{"formula": "cubic tungsten", "sg": "Im-3m", "case": "Sb_W at the 71° mixed 1/2⟨111⟩ dislocation, b = 1/2⟨111⟩, ξ ∥ ⟨111⟩, (110) glide plane, defect repeated periodically every 8.2 Å along the line", "xc": "PBEsol", "remark": "the same calculation in r2SCAN missed its lab check", "defect–dislocation interaction energy, with attraction counted as positive [eV]": 1.47}
{"formula": "GaAs", "sg": "F-43m", "case": "interstitial Zn at the As core of the 30° Shockley partial, Burgers vector 1/6⟨112⟩, line along ⟨110⟩, glide plane (111), core structure: glide set, with its core atoms paired along the line, one defect per 16.0 Å of line", "xc": "r2SCAN", "remark": "this method missed its lab check in Si", "binding energy to the dislocation (positive = attractive) for a mid-gap Fermi level, charge state 0 at the core and +2 in the bulk [eV]": 2.17, "defect–dislocation interaction energy at defect charge q = 0, with attraction counted as positive [eV]": 2.31}
{"formula": "cubic silicon", "sg": "Fd-3m", "case": "90° Shockley partial dislocation with an K interstitial, Burgers vector 1/6⟨112⟩, line along ⟨110⟩, glide plane (111), core structure: glide set, with the double-period reconstruction, one defect per 15.4 Å of line", "xc": "HSE06 on r2SCAN geometries", "remark": "the same calculation in r2SCAN missed its lab check", "defect–dislocation interaction energy at defect charge q = +1, with attraction counted as positive [eV]": 2.78}
{"formula": "hexagonal silicon carbide", "sg": "P63mc", "case": "Cu_Si at the C-core 90° Shockley partial in the basal plane, 4H polytype, Burgers vector 1/3⟨1-100⟩, line along ⟨11-20⟩, glide plane (0001), core structure: glide set, with the double-period reconstruction, one defect per 12.3 Å of line", "xc": "r2SCAN", "remark": "this method missed its lab check in Si", "defect–dislocation interaction energy at defect charge q = -1, with attraction counted as positive [eV]": 1.62, "defect–dislocation interaction energy at defect charge q = 0, with attraction counted as positive [eV]": 1.56, "defect–dislocation interaction energy at defect charge q = -2, with attraction counted as positive [eV]": 1.19}